Computed values

ThCr2Si2-type TbFe2Ge2(100), slab thickness = 5.9 Å | DFT (PBEsol) | γ_surf: 2.01 J/m2
ZnGaBi [F-43m] | DFT (PBEsol) | calculated occupied-unoccupied gap: 0.000 eV